Computed values

At the HSE06 level, a thin (101)-oriented layer of CuTa (about 10 Å thick ({221} on the underlying cubic axes), with Ni for the outermost Cu) shows an electronic DOS in a window of about ±0.2 eV centered on the Fermi energy of 0.562 states/eV per atom.